First-principles data

Formula, Case, Theory, Remark, Result
"aminated (001) surface of monoclinic HfO₂ with bridging NH₂ and OH densities of 3.8 and 3.8 nm⁻², respectively", "tricarbonyl(trimethylenemethane)ruthenium adsorbed, 1.06 nm² cell", r2SCAN+rVV10, "a lower, reacted state exists; the slab has a lower form", "shortest adsorbate–surface O–Hf distance (O of the adsorbate, Hf of the surface) 2.98 Å; net Bader charge of the adsorbed molecule -0.02 e"
amorphous Al₂O₃ surface bearing 7.2 OH groups per nm², "reaction C5H7O2* + H2O → Hacac + OH* at a full inhibitor layer of acetylacetone (enol) (bound by Hacac + OH* → C5H7O2* + H2O; 3.6 per nm²), 1.11 nm² cell", optB88-vdW//r2SCAN+rVV10, r2SCAN+rVV10 missed its lab check on layers' densities and losses; one patch of a glass that a learned potential made; the slab has a lower form; the top comes before the co-reactant splits, activation barrier relative to the adsorbed state 1.33 eV; ETS relative to the separated reactants 0.45 eV
Ru(0001) (clean surface), "reaction [C2H2N3]H* + Ru(EtCp)2 → [C2H2N3]Ru(EtCp)* + EtCpH (Ru(EtCp)2 = bis(ethylcyclopentadienyl)ruthenium) at a full inhibitor layer of 1,2,4-triazole (bound by triazole → C2H3N3*; 3.8 per nm²), 1.57 nm² cell, gas at 10 Pa", transition-state theory on optB88-vdW//r2SCAN+rVV10, "not checked against measurements; the product can fall back, so it assumes a further step that takes 1 s; with estimated vibrations", "lg(r_net / s⁻¹) per site, competing pathways excluded, T = 250 °C -20.9; lg(r_net / s⁻¹) per site, competing pathways excluded, T = 350 °C -16.9"
W(110) (clean surface), "reaction CHO2* + H2 → HCOOH + H* at a full inhibitor layer of HCOOH (bound by HCOOH → CHO2* + ½ H2; 7.4 per nm²), 1.48 nm² cell", rev-vdW-DF2//r2SCAN+rVV10, r2SCAN+rVV10 missed its lab check on layers' densities and losses; a higher saddle may lie on the way, activation barrier relative to the adsorbed state 0.96 eV; ETS relative to the separated reactants 0.87 eV
Mo(110) (clean surface), "reaction [C5H7O2]* + MoF6 → F* + [C5H7O2]MoF5* at a full inhibitor layer of acetylacetone (enol) (bound by Hacac → C5H7O2* + ½ H2; 3.3 per nm²), 1.54 nm² cell, gas at 10 Pa", transition-state theory on rev-vdW-DF2//r2SCAN+rVV10, "not checked against measurements; each molecule is taken to wait as the bound ion; the adsorbed precursor is ionized, so this holds only at about one per cell; the product can fall back, so it assumes a further step that takes 1 s; with estimated vibrations", "lg(r_net / s⁻¹) per site, competing pathways excluded, T = 250 °C -16.2; lg(r_net / s⁻¹) per site, competing pathways excluded, T = 400 °C -11.7; lg(r_net / s⁻¹) per site, competing pathways excluded, T = 550 °C -10.0"
amorphous WO₃ with 4.1 OH/nm² (model of the native oxide on W), "H2 adsorbed on a full inhibitor layer of trimethoxy(propyl)silane (bound by Si(nPr)(OMe)3 + H* → SiC5H13O2* + CH4O; 2.0 per nm²), 1.46 nm² cell", ωB97M-V//r2SCAN+rVV10, r2SCAN+rVV10 missed its lab check on layers' densities and losses; one patch of a glass that a learned potential made, molecular ΔE_ads (negative for binding) -0.08 eV
amorphous SiO₂ surface bearing 4.1 OH groups per nm², "reaction C4H11O2Si* + H2 → C4H12O2Si + H* at a full inhibitor layer of butyltrihydroxysilane (bound by Si(nBu)(OH)3 + H* → SiC4H11O2* + H2O; 2.8 per nm²), 1.45 nm² cell", rev-vdW-DF2//r2SCAN+rVV10, r2SCAN+rVV10 missed its lab check on layers' densities and losses; one patch of a glass that a learned potential made; the slab has a lower form, activation barrier relative to the adsorbed state 2.57 eV; ETS relative to the separated reactants 2.48 eV; energy change of reaction from isolated reactants to adsorbed products 0.80 eV; reaction energy between isolated reactants and isolated products 2.11 eV; by-product desorption energy 1.32 eV
bare Co(0001), "reaction Ru(tmm)(CO)3 → C7H5O3Ru* + H* (by C-H scission; Ru(tmm)(CO)3 = tricarbonyl(trimethylenemethane)ruthenium) at a full inhibitor layer of butylphosphonic acid (bound by BuPO3H2 → PC4H10O3* + ½ H2; 5.4 per nm²), less one molecule per cell,, 1.47 nm² cell", optB88-vdW//r2SCAN+rVV10, "not checked against measurements; the inhibitors move aside, over an unknown barrier", energy change of reaction from isolated reactants to adsorbed products 1.62 eV
bare Cu(110), "reaction MoCl5 → MoCl5* (between the inhibitors) at a full inhibitor layer of butanethiol (bound by BuSH → C4H9S* + ½ H2; 5.6 per nm²), less one molecule per cell,, 1.08 nm² cell", r2SCAN+rVV10, "not checked against measurements; the adsorbed precursor is ionized, so this holds only at about one per cell; the inhibitors move aside, over an unknown barrier; the top may be a constrained point on the way into the layer", activation barrier relative to the adsorbed state 0.30 eV
wurtzite CoO(0001) with 5.7 bridging OH per nm² (a model of cobalt's native oxide), "reaction C3H9Si* + H2 → C3H10Si + H* at a full inhibitor layer of (dimethylamino)trimethylsilane (bound by SiMe3(NMe2) + H* → SiC3H9* + C2H7N; 2.8 per nm²), 1.40 nm² cell", r2SCAN+rVV10, this method missed its lab check on layers' densities and losses, ETS relative to the separated reactants 1.47 eV; maximum activation energy from any minimum along the reaction path 1.41 eV; energy change of reaction from isolated reactants to adsorbed products 0.96 eV; reaction energy between isolated reactants and isolated products 1.72 eV; by-product desorption energy 0.75 eV
clean TiN(100), "reaction [C6H5N]H* + Y(MeCp)3 → [C6H5N]Y(MeCp)2* + MeCpH (Y(MeCp)3 = tris(methylcyclopentadienyl)yttrium) at a full inhibitor layer of aniline (bound by aniline → C6H6N* + ½ H2; 4.5 per nm²), 1.78 nm² cell", optB88-vdW//r2SCAN+rVV10, "not checked against measurements; from a constrained structure, not a true saddle", ETS relative to the separated reactants 4.89 eV; activation barrier relative to the adsorbed state 5.65 eV
"disordered RuO2 layer on Ru(0001), with 3.8 OH per nm² (a model of ruthenium's native oxide)", "reaction Ru(chd)(CO)3 → Ru(chd)(CO)2* + CO* (Ru(chd)(CO)3 = tricarbonyl(1,3-cyclohexadiene)ruthenium), 1.57 nm² cell", RPBE//r2SCAN+rVV10, r2SCAN+rVV10 missed its lab check on barriers; its electronic state is in doubt; one patch of a glass that a learned potential made, ETS relative to the separated reactants 2.07 eV
"β-Si3N4(0001) with 6.0 OH and 6.0 NH per nm², carrying the product of O-H* + Ru(cymene)(chd) → O-Ru(cymene)(chd·H)*", "reaction Ru(cymene)(chd·H)* + H2 → RuH(cymene)* + chd·H2, 1.50 nm² cell, gas at 10 Pa", transition-state theory on optB88-vdW//r2SCAN+rVV10, not checked against measurements; the slab has a lower form, Arrhenius activation energy for desorption of the gaseous product at 250 °C 0.47 eV; log10 of the first-order rate constant for desorption of the gaseous product in s⁻¹ at 250 °C 12.0
"bare Ge(100), with buckled dimers (p(2×2))", "reaction PH2(tBu) → PH2* + tBu* (PH2(tBu) = (tert-butyl)phosphine), 1.28 nm² cell", r2SCAN+rVV10, not checked against measurements, energy change of reaction from isolated reactants to adsorbed products -1.69 eV
"4H-SiC(0001), with one OH on each top Si atom", "methoxo(methyl)bis(methylcyclopentadienyl)hafnium adsorbed, 0.98 nm² cell", transition-state theory on optB88-vdW//r2SCAN+rVV10, not checked against measurements; on the hexagonally stacked one of this polytype's two terraces, "Arrhenius activation energy of molecular desorption at 250 °C 0.91 eV; log10[k_des,mol (s⁻¹)] at 150 °C 7.8; log10[k_des,mol (s⁻¹)] at 250 °C 9.9; log10[k_des,mol (s⁻¹)] at 350 °C 11.3; log10[k_des,mol (s⁻¹)] at 450 °C 12.3"
amorphous MoO3 with 4.1 OH per nm² (a model of molybdenum's native oxide), "reaction O-H* + Ru(EtCp)2 → O-Ru(EtCp)* + EtCpH (Ru(EtCp)2 = bis(ethylcyclopentadienyl)ruthenium) at a full inhibitor layer of pyridine (bound by pyridine → C5H4N* + H*; 2.0 per nm²), less one molecule per cell,, 1.46 nm² cell", optB88-vdW//r2SCAN+rVV10, not checked against measurements; a structure isn't fully relaxed; one patch of a glass that a learned potential made, energy change of reaction from isolated reactants to adsorbed products -0.38 eV